At the rVV10 level, TiSnPtSe6 (P3m1) (+3.6% biaxial strain in the (0001) plane, other dimensions held) shows a density of states N(E) averaged over approximately E_F ± 0.2 eV of 0.358 states/eV per atom, a strain energy per atom of 26.92 meV/atom and a half-trace of the in-plane stress tensor (compression negative) of 4.596 GPa.
At the SG4 level, Zr4Au (No. 139) shows a density of states N(E) averaged over approximately E_F ± 0.2 eV of 0.858 states/eV per atom.
At the r²SCAN level, CaYSe2 (No. 166) shows a density of states N(E) averaged over approximately E_F ± 0.2 eV of 0.364 states/eV per atom, a mean carrier speed at the Fermi energy of 6.353 10⁵ m/s, a Drude plasma energy ħω_p averaged over directions of 4.416 eV, a ħω_p,ab of 4.768 eV, a bare c-axis plasma frequency ω_p,c of 3.609 eV and a bulk resistivity × MFP, directional mean of 18.51 10⁻¹⁶ Ω m².
According to LDA (VWN), RuCuAl6 (No. 225) (remark: doubtful) has a density of states N(E) averaged over approximately E_F ± 0.2 eV of 0.426 states/eV per atom.
According to rVV10, Cd4BiTeSBr (No. 119) has a density of states N(E) averaged over approximately E_F ± 0.2 eV of 0.385 states/eV per atom.
According to r2SCAN+rVV10, BaCaCuIn (No. 160) has a density of states N(E) averaged over approximately E_F ± 0.2 eV of 0.690 states/eV per atom and a mean carrier speed at the Fermi energy of 3.648 10⁵ m/s.
At the HSE level, RuNiCu2Al4 (No. 47) shows a density of states N(E) averaged over approximately E_F ± 0.2 eV of 0.240 states/eV per atom.
At the GGA-PBEsol level, HfPd5 (Cmmm) shows a density of states N(E) averaged over approximately E_F ± 0.2 eV of 0.435 states/eV per atom.
At the SOGGA11 level, V2CGe MAX phase shows a density of states N(E) averaged over approximately E_F ± 0.2 eV of 0.726 states/eV per atom.
According to r²SCAN, Ti2TaGe (No. 225) has a density of states N(E) averaged over approximately E_F ± 0.2 eV of 0.681 states/eV per atom, a mean carrier speed at the Fermi energy of 3.667 10⁵ m/s, a Drude plasma energy ħω_p averaged over directions of 4.050 eV and a bulk resistivity × MFP, directional mean of 11.47 10⁻¹⁶ Ω m².
According to GGA-PBEsol, Ti6AlSi (P-6m2) has a density of states N(E) averaged over approximately E_F ± 0.2 eV of 0.771 states/eV per atom, a modulus of rigidity (Hill average) of 35.17 GPa, a Young's modulus (Voigt–Reuss–Hill average) of 96.88 GPa, an elastic constant C11 of 165.7 GPa, an elastic constant C12 of 142.3 GPa and an elastic constant C13 of 78.86 GPa.
At the r2SCAN+rVV10 level, HfPt (No. 129) shows a density of states N(E) averaged over approximately E_F ± 0.2 eV of 0.716 states/eV per atom and a mean carrier speed at the Fermi energy of 4.168 10⁵ m/s.
At the rev-vdW-DF2 level, BaPdInAl2 (No. 107) shows a density of states N(E) averaged over approximately E_F ± 0.2 eV of 0.529 states/eV per atom.
According to HSE, Y2Zn4AlGa3 (No. 21) has a density of states N(E) averaged over approximately E_F ± 0.2 eV of 0.176 states/eV per atom.
According to GGA-PBEsol, TaNiSi (No. 216) has a density of states N(E) averaged over approximately E_F ± 0.2 eV of 0.736 states/eV per atom, a mean carrier speed at the Fermi energy of 3.846 10⁵ m/s, a modulus of rigidity (Hill average) of 79.31 GPa, a Young's modulus (Voigt–Reuss–Hill average) of 210.5 GPa, an elastic constant C11 of 305.2 GPa and an elastic constant C12 of 151.4 GPa.
According to HSE06+D3(BJ), V2MoS5Te (No. 156) has a density of states N(E) averaged over approximately E_F ± 0.2 eV of 0.081 states/eV per atom, a degree of spin polarisation around E_F of 1.87 % and a maximum local spin moment of 1.141 μB.